Q: What does r²SCAN+rVV10 give for a substrate-free Hf0.5Zr0.5O2 film with a thickness of 6 cation layers, cut parallel to the (001) plane of the polar Pca21 crystal (polar c axis, alternating Hf and Zr planes, 1 HF adsorbed on each surface per 26 Å² cell, surfaces labeled by the as-cut polarization) (remark: not checked against measurements; the film left that phase as it relaxed, and what it became depends on the search)?
A: The slab energy in excess of the bulk crystal and free HF at 0 K, divided by the total area of both surfaces is 0.653 J/m^2 and the excess energy over the bulk monoclinic (P21/c) polymorph and free HF molecules at 0 K is 218.9 meV per cation.

Task: estimate the r²SCAN+rVV10 result for a free-standing (101) film of 8 cation layers cut from polar orthorhombic (Pca21) HfO2 (polar axis c, with 1 × (O replaced by 2 Cl) on each face per 36 Å² cell, faces named by its polarization as cut) (remark: not checked against measurements; the film left that phase as it relaxed, and what it became depends on the search).
Answer: surface excess energy per unit area, averaged over the top and bottom surfaces and referenced to the crystal and free HCl and H2O at 0 K 0.838 J/m^2, excess energy over the bulk monoclinic (P21/c) polymorph and free HCl and H2O molecules at 0 K 282.6 meV per cation, reaction energy ΔEr of the pristine film with HCl, releasing H2O, per O replaced by 2 Cl (negative if favourable) -3.481 eV and difference in vacuum energy level, positively poled face minus negatively poled face -0.01 eV

Q: What does r²SCAN on r²SCAN+rVV10 geometries give for a substrate-free ZrO2 film with a thickness of 5 cation layers, cut parallel to the (111) plane of the polar Pca21 crystal (polar axis ∥ c, 2 O removed and 2 NH put in instead at each surface of a 46 Å² cell) (remark: not checked against measurements; includes the effect of the field from its faces' net charge)?
A: The surface excess energy per unit area, averaged over the top and bottom surfaces and referenced to the crystal and free NH3 and H2O at 0 K is 2.064 J/m^2, the excess energy over the bulk monoclinic (P21/c) polymorph and free NH3 and H2O molecules at 0 K is 639.4 meV per cation and the energy of reaction of the bare film with NH3 to release H2O, per O replaced by NH (exothermic if negative) is 1.021 eV.